Calculated properties

HSE06 gives Pt2PdNi3 (P3m1) a density of states N(E) averaged over approximately E_F ± 0.2 eV of 0.319 states/eV per atom, a spin polarization near E_F of -22.30 % and a highest spin magnetic moment among all atomic sites of 1.383 μ_B.
MACE-MPA-0 (machine-learned potential) gives IrCo5 (P4/mmm, #123) a shear modulus (VRH average) of 114.4 GPa, a modulus of elasticity (Hill average) of 292.7 GPa, a C11 of 394.4 GPa, a C12 of 96.48 GPa, a C13 of 179.8 GPa and a C33 of 285.3 GPa.